According to HSE06@PBE, a neutral F vacancy in AlF3 (Pm-3m) (32-atom cell) has a theoretical widest gap in the density of states around EF of 6.186 eV, a theoretical E_LUMO − E_HOMO of 2.303 eV and a maximum site-projected spin moment of 0.096 μB. In the lab, undoped AlF3 (R-3c) shows a band gap of 11.0 eV (approximate value).
According to LDA, Cd6S5Se (No. 156) has a theoretical widest gap in the density of states around EF of 0.507 eV and a theoretical E_LUMO − E_HOMO of 0.507 eV.
At the HSE level, a neutral In-on-Ga antisite defect in indium gallium aluminum arsenide (InGaAlAs3) (No. 44) (30 atoms/cell) shows a theoretical widest gap in the density of states around EF of 1.251 eV and a theoretical E_LUMO − E_HOMO of 1.251 eV.
At the PBE0@PBE level, a neutral S vacancy (site 1 of 3) in 6H-ZnS (P63mc) (36-atom cell) shows a theoretical widest gap in the density of states around EF of 3.298 eV and a theoretical E_LUMO − E_HOMO of 3.298 eV. In the lab, undoped ZnS (6H, P63mc) shows a band gap of 3.84 eV.